First-principles data

With r²SCAN, we obtain for Li<sub>2</sub>AgIn [F-43m, No. 216] a net magnetic moment μ of 0.0 μB per atom.

Calculations on TlScTe<sub>2</sub> [R-3m, No. 166] with r2SCAN+rVV10 yield a net magnetic moment μ of 0.0 μB per atom.

Calculations on Ca<sub>2</sub>As [I4/mmm, No. 139] with r²SCAN yield a net magnetic moment μ of 0.0 μB per atom.

With r²SCAN, we obtain for SrMg<sub>4</sub>Si [Cmcm, No. 63] a net magnetic moment μ of 0.0 μB per atom.

With r2SCAN+rVV10, we obtain for Tl2IBr [Amm2] a net magnetic moment μ of 0.0 μB per atom.

With r2SCAN+rVV10, we obtain for RaCd2As2 [I4/mmm] a net magnetic moment μ of 0.0 μB per atom.

With r²SCAN, we obtain for MgNiZnSi [P6<sub>3</sub>mc, No. 186] a net magnetic moment μ of 0.0 μB per atom.

With r2SCAN+rVV10, we obtain for Zr3Sb [Pm-3n] a net magnetic moment μ of 0.0 μB per atom.

With r²SCAN, we obtain for LiLuZnN<sub>2</sub> [P3m1, No. 156] a net magnetic moment μ of 0.0 μB per atom.

Calculations on Cd<sub>3</sub>AsSeCl [Cm, No. 8] with r²SCAN yield a net magnetic moment μ of 0.0 μB per atom.

Calculations on Ca<sub>2</sub>TlGa [Fm-3m, No. 225] with GGA-PBE yield a net magnetic moment μ of 0.0 μB per atom.

With GGA-PBE, we obtain for Rh3Pd3AsTe2 [P-62m] a net magnetic moment μ of 0.0 μB per atom.

Calculations on SrPd<sub>2</sub>Si<sub>2</sub> [P4/nmm, No. 129] with GGA-PBEsol yield a net magnetic moment μ of 0.0 μB per atom.

Calculations on BiSbO<sub>3</sub> [F-43m, No. 216] with r2SCAN+rVV10 yield a net magnetic moment μ of 0.0 μB per atom.

Calculations on BaMgSnS<sub>4</sub> [I222, No. 23] with r2SCAN+rVV10 yield a net magnetic moment μ of 0.0 μB per atom.

With rev-vdW-DF2, we obtain for InGaS<sub>2</sub> [R3m, No. 160] a net magnetic moment μ of 0.0 μB per atom.

With r2SCAN+rVV10, we obtain for AgPoI [P4/nmm, No. 129] a net magnetic moment μ of 0.0 μB per atom.

Calculations on ZrO<sub>2</sub> [P-43m, No. 215] with r²SCAN yield a net magnetic moment μ of 0.0 μB per atom.

Calculations on Bi<sub>2</sub>SnTe<sub>4</sub> [R-3m, No. 166] with r2SCAN+rVV10 yield a net magnetic moment μ of 0.0 μB per atom.

Calculations on I-Cu2WS4 [I-42m] with r²SCAN yield a net magnetic moment μ of 0.0 μB per atom.

Calculations on AgSbP<sub>2</sub>Se<sub>6</sub> [R-3, No. 148] with r²SCAN yield a net magnetic moment μ of 0.0 μB per atom.

Calculations on LaIn<sub>2</sub> [Imma, No. 74] with GGA-PBEsol yield a net magnetic moment μ of 0.0 μB per atom.

Calculations on Sc<sub>2</sub>Os<sub>3</sub>Al [P6<sub>3</sub>/mmc, No. 194] with r²SCAN yield a net magnetic moment μ of 0.0 μB per atom.

With r2SCAN+rVV10, we obtain for KCuZnHfSe4 [Ama2] a net magnetic moment μ of 0.0 μB per atom.